## amorphous phase of In-Ga-Zn-O with 3:1:1 cation stoichiometry, Zn atom (bonded to 4 O; 3.27 Å from the defect) at an O vacancy holding two H (charge 0; as two H on metals; the missing O was bonded to 3 In and 1 Ga; nearest metals Ga at 1.8 Å, In at 2.3 Å, In at 2.7 Å, In at 2.7 Å and In at 3.4 Å)
DFT (r2SCAN) results
remark: such values missed their lab check; a learned potential made the glass
⁶⁷Zn C_Q: 29.2 MHz
asymmetry parameter η of the electric field gradient tensor: 0.08

## wurtzite AlN (P63mc), O on N's site next to interstitial H, charge 0
DFT (r2SCAN) results
average net Bader charge of 2 aluminum atoms at a distance of 3.6 Å from the defect centre: 2.40 e
Bader charge of one N atom 3.9 Å from the defect center: -2.40 e
Bader charge of one Al atom 4.2 Å from the defect center: 2.40 e

## perovskite SrTiO3 with 1 Hf for Ti in 4 formula units, stress-free
HSE06 on r²SCAN+rVV10 geometries results
remark: not checked against measurements
excess energy over a mechanical mixture of 0.75 perovskite SrTiO3 and 0.25 perovskite SrHfO3: 50.9 meV per formula unit

## the reaction CH3CHI* → CH2CHI* + H* on Ru(0001)
r²SCAN+rVV10//rev-vdW-DF2 results
remark: the same calculation in rev-vdW-DF2 missed its lab check; a reactant or product has no intact minimum; further bonds break past the saddle
activation barrier relative to the adsorbed reactant: 0.05 eV

## hydrogenated amorphous SiCN with 21 atomic percent hydrogen (simulated as Si46N32C26H28), reaction Si-C + HF → Si-F + H-C of one molecule with one Si-C bond, at one 1.88 Å bond picked as typical, with the attacked Si bonded to 4 C, and the leaving C to 1 H and 3 Si at angles of 92°, 113° and 137° to the bond, at the transition state
r²SCAN+rVV10 results
remark: the glass is a bond-switching model; the highest of 2 saddles
Bader effective charge of the Si being attacked: 2.69 e
QTAIM charge of the leaving C atom: -1.92 e
Bader charge q of the F from the incoming molecule: -0.83 e
Bader charge of the transferred hydrogen: 0.35 e

## H–Sn pair (neutral atoms, isolated), lowest electronic state found, the interaction energy over the bare nuclei's repulsion
scalar-relativistic r²SCAN results
remark: not checked against measurements
screening function of the repulsive pair potential at 0.25 Å: 0.229
screening function of the repulsive pair potential at 0.3 Å: 0.187
screening function of the repulsive pair potential at 0.35 Å: 0.151
screening function of the repulsive pair potential at 0.4 Å: 0.122
screening function of the repulsive pair potential at 0.45 Å: 0.0988
screening function of the repulsive pair potential at 0.5 Å: 0.0810

## otherwise H-passivated Si(001)-2×1 surface, reaction Cl* + H* → HCl(g) (recombinative desorption) at the two atoms of one dimer (Si-Cl and Ge-H), 2.36 nm² cell
RPBE//r²SCAN+rVV10 results
remark: not checked against measurements
E_rxn to fully separated products: 2.05 eV

## amorphous InGaZnO4 with 6.9 OH per nm², Cl atom (bonded to B, and to Zn of the surface) of intact adsorbed BCl3, coverage 0.86 per nm²
HSE06 ΔSCF on r²SCAN+rVV10 geometries results
remark: not checked against measurements; one small patch, and a learned potential made the glass; the surface is metastable, as it has a lower form; a bond of the surface opens
Cl 2p3/2 BE shift (reference: Cl attached to B in BCl3 vapor): -2.86 eV

## alpha-Al2O3 (R-3c), In on Al's site, charge 0, atom: Al with 6 O at 1.86 to 1.96 Å, 3.7 Å from the defect
r²SCAN ΔSCF results
remark: such values missed their lab check, which had only other elements
Al 2p XPS chemical shift relative to the defect-free host: 0.06 eV
initial-state contribution to the Al 2p core-level shift relative to the perfect crystal: 0.07 eV
core-hole screening component of the aluminum 2p XPS chemical shift vs. the defect-free crystal: -0.01 eV

## SiH(NMe2)3 adsorbed on fluorinated monoclinic HfO2(001), with 7.6 bridging F per nm², coverage 0.95 per nm², intact
RPBE-D3//r²SCAN+rVV10 results
remark: not checked against measurements; partly dissociated, with a bond stretched by over 18%; one of several forms of this termination; the surface is metastable, as it has a lower form
adsorption energy (negative if bound): -1.22 eV

## atomic H adsorbate on the Mo3Si(110) surface with Si termination
rev-vdW-DF2 results
minimum adsorbate–surface H–Mo distance: 1.93 angstrom

## peroxide center from intrinsic hole trapping (q = +2) in amorphous indium-gallium-zinc oxide with a metal atom ratio of 4:1:1, on atoms within a few Å of an O site at the top of the valence band, originally bonded to Zn at 1.91 Å, Zn at 1.91 Å, In at 2.12 Å, Fermi level at the conduction band minimum, against the perfect film
DFT (r2SCAN) results
remark: a learned potential made the glass; not checked against measurements, and a related check on crystals missed; one site in one model
E_form, charge state +2: 2.22 eV

## α-cristobalite SiO2(101) with 4.9 single silanols per nm², O atom (in C9H17N2O3Zr; bonded to 2 O) of the adsorbed product of the step O-Zr(C5H5)(NMe2)2* + O3 → O-Zr(C5H5)(NMe2)(NMeCH2-OOOH)* (earlier: ZrCp(NMe2)3 binds at O-H and loses NMe2 as HNMe2), coverage 0.61 per nm²
r²SCAN ΔSCF on r²SCAN+rVV10 geometries results
remark: not checked against measurements; the product may have lower forms
initial-state part of the O 1s shift (relative to O bonded to 2 O in gaseous O3): -4.48 eV

## amorphous In-Ga-O with In:Ga = 3:1, O atom (bonded to 3 In and 1 Ga; 2.82 Å from the defect) at an O vacancy (charge 0; the missing O was bonded to 3 In and 1 Ga; nearest metals In at 1.9 Å, In at 2.2 Å, In at 2.5 Å, Ga at 3.1 Å and Ga at 3.5 Å)
DFT (r2SCAN) results
remark: such values missed their lab check; a learned potential made the glass; it may ionize in a larger cell; includes a lasting rearrangement of the glass
¹⁷O C_Q: -2.73 MHz
asymmetry parameter η of the electric field gradient tensor: 0.48

## V–Se pair (neutral atoms, isolated), lowest electronic state found, head-on collision, by centre-of-mass energy
scalar-relativistic MP2 results
remark: not checked against measurements
r_min at 1 eV: 1.680 angstrom
r_min at 3 eV: 1.619 angstrom
r_min at 10 eV: 1.477 angstrom
r_min at 100 eV: 1.019 angstrom
r_min at 300 eV: 0.783 angstrom
r_min at 1000 eV: 0.543 angstrom

## silylation channel of the gas-phase TaCl5 + SiH2Cl2 reaction leading to Ta(SiHCl2)Cl4 + HCl
transition-state theory with Eckart tunneling on ωB97M-V//ωB97X-D3(BJ) results
remark: not checked against measurements
log₁₀ reaction probability per collision (100 °C, high-pressure limit): -26.7
log₁₀ reaction probability per collision (200 °C, high-pressure limit): -22.1
log₁₀ reaction probability per collision (300 °C, high-pressure limit): -19.1
log₁₀ reaction probability per collision (400 °C, high-pressure limit): -17.0

## OsAl (Pm-3m), F interstitial (F_i), most stable site, F next to 2 Al and 2 Os, F taken from F2 gas
r²SCAN+rVV10 on rescaled r²SCAN geometries results
remark: not checked against measurements
dissolution energy neglecting zero-point vibrations: 1.11 eV
E_sol incl. r2SCAN ZPE: 1.14 eV

## decomposition of adsorbed Rh(CH3C(CH2)CH3)F5 to adsorbed RhF5 and CH3C(CH2)CH3 species on the Al/Rh-terminated (110) surface of RhAl
rev-vdW-DF2 results
remark: this method missed its lab check; only an estimate, as no saddle converged
activation barrier relative to the adsorbed reactant: 0.37 eV

## Si(NH2)F2-NHSiH3 + H3PO4 reaction in water (Si–N bond breaking, silicon nitride cluster model), 3 further explicit waters, etchant at 1 mol/L, associative path
LC-ωPBE-D3(BJ)/SMD//B3LYP-D4 results
remark: this method missed its lab check; the vibrations don't confirm a saddle
relative Gibbs energy of TS1 (Si-O formation, 25 °C, separated reactants taken as zero): 34.1 kJ/mol

## RuCp2 adsorbed on bare bixbyite Y2O3(111), coverage 0.52 per nm², intact
HSE06-D3//r²SCAN+rVV10 results
remark: not checked against measurements
adsorption energy (negative if bound): -1.32 eV

## fluorinated monoclinic ZrO2(-111), with 18.0 F per nm², reaction Zr* + 4 F* + 2 Hhfac(g) → Zr vacancy + ZrF2(hfac)2(g) + 2 HF(g) at a top Zr atom (originally bonded to already come out onto the surface, 6.4 Å from its site, and has 6 F), in a rebuilt form of the surface, 1.33 nm² cell
r²SCAN+rVV10 results
remark: this method missed its lab check on which materials etch; the surface has many rebuilt forms, and lower ones may exist; the surface is metastable, as it has a lower form
ΔE_rxn per atom removed (overall reaction): 2.11 eV

## solution-phase reaction HF + SiF3(OSiF3) → SiF4 + SiF3(OH) (solvent: water), undissociated molecules at 1 mol/L in pure water, no explicit solvent
ωB97M-V/SMD//B3LYP-D4 results
remark: checked against only a few measurements; the continuum hydrates HF too weakly
G(products) − G(reactants) at 25 °C: -27.0 kJ/mol
electronic reaction energy ΔE: -19.3 kJ/mol

## a free-standing (010) film of 4 cation layers cut from polar orthorhombic (Pca21) ZrO2, polar axis c, with 2 H2O taken up on each face per 27 Å² cell
r²SCAN+rVV10 results
remark: not checked against measurements
polymorph energy of the bulk from which the slab was cut, measured from the monoclinic (P21/c) bulk: 34.8 meV per cation

## nitrided SiO2 on 4H-SiC(11-20), Si atom (bonded to 4 O at 1.58 to 1.61 Å; 2.0 Å into the amorphous SiO2 from the interface) in a stack
r²SCAN ΔSCF on HSE06 geometries results
remark: atoms' shifts narrowly missed their lab check; one small model of the interface; the frozen core made Si's shifts 12% too large in test molecules; includes this model's interface dipole
Si 2p BE shift (reference: mean peak position inside the 4H-SiC): 2.30 eV